Simulation summary

orthorhombic neptunium by PBEsol with spin–orbit coupling -> plasma energy 2.0 eV, root mean square Fermi speed 0.11 ×10⁶ m/s, states of both spins at Fermi level 2.30 per eV per atom, electron phonon coupling lambda 0.37, transport electron phonon coupling 0.38, phonon energy below which half of the transport coupling lies 14 meV
Hf2TiN [Immm] by PBEsol with spin–orbit coupling -> plasma energy 3.7 eV, root mean square Fermi speed 0.38 ×10⁶ m/s, coupling weighted logarithmic mean phonon energy 19 meV, coupling weighted root mean square phonon energy 28 meV, lambda times mean square phonon energy 270 meV², phonon energy below which half of lambda lies 17 meV